First-principles data

compound; system; theory; remark; result
3C-SiC (F-43m) with Sn on 3.7% of the C sites (1.8×10²¹ cm⁻³); periodic array of neutral dopants, at the undoped r2SCAN lattice, no spin-orbit coupling; TASK on r²SCAN geometries; not checked against measurements; "band velocity relative to the undoped band's (corrected for the array's band folding, conduction band, at the level that one electron per dopant would reach) 1; spectral weight kept by the unfolded band (conduction band, at the level that one electron per dopant would reach) 82 %; share of the band on Sn (conduction band, at the level that one electron per dopant would reach) 5.6 %; share of the band on the replaced atom before doping (conduction band, at the level that one electron per dopant would reach) 1.1 %"
SiGe (F-43m) with C replacing 0.926% of the Ge atoms (2.2×10²⁰ cm⁻³); ordered alloy, periodic array of neutral dopants, at the undoped r2SCAN lattice, no spin-orbit coupling; LAK on r²SCAN geometries; not checked against measurements; "band velocity relative to the undoped band's (corrected for the array's band folding, conduction band, at the level that one electron per dopant would reach) 0.97; spectral weight kept by the unfolded band (conduction band, at the level that one electron per dopant would reach) 94 %; share of the band on C (conduction band, at the level that one electron per dopant would reach) 0.6 %; share of the band on the replaced atom before doping (conduction band, at the level that one electron per dopant would reach) 0.5 %"
InGaZnO4 (R3m) with H on 2.78% of the O sites (1.4×10²¹ cm⁻³); crystal with Ga and Zn in separate layers, periodic array of neutral dopants, site beside 1 Ga and 3 Zn, at the undoped r2SCAN lattice, site symmetry m, no spin-orbit coupling; TASK on r²SCAN geometries; not checked against measurements; "band velocity relative to the undoped band's (corrected for the array's band folding, at the Fermi surface) 0.90; spectral weight kept by the unfolded band (at the Fermi surface) 90 %; share of the band on H (at the Fermi surface) 0.5 %; share of the band on the replaced atom before doping (at the Fermi surface) 1.1 %"
P-doped 3C-SiC (F-43m, 7.6×10²⁰ cm⁻³, 1.56% of C sites substituted); periodic array of neutral dopants, at the undoped r2SCAN lattice, no spin-orbit coupling; HSE06 on r²SCAN geometries; not checked against measurements; "band velocity relative to the undoped band's (corrected for the array's band folding, at the Fermi surface) 1.01; spectral weight kept by the unfolded band (at the Fermi surface) 95 %; share of the band on P (at the Fermi surface) 1.9 %; share of the band on the replaced atom before doping (at the Fermi surface) 0.4 %"